Computed values

ordered Mg₀.₇₅Zn₀.₂₅O [P3m1] by mBJ -> calculated Eg 3.89 eV
ScHf₃Ta₂ [P6̄2m] by MACE-MPA-0 (machine-learned potential) -> ΔHf 0.12 eV/atom
ZrSnPt₃Se₁₀ [P3m1] by HSE06+D3(BJ) -> calculated Eg 0.00 eV
Na2PbGeTe4 [I-42m] by r2SCAN meta-GGA -> hole conductivity effective mass (directional harmonic mean) 0.423 mₑ, highest Gamma-point phonon wavenumber of the calculated cell 218.8 cm⁻¹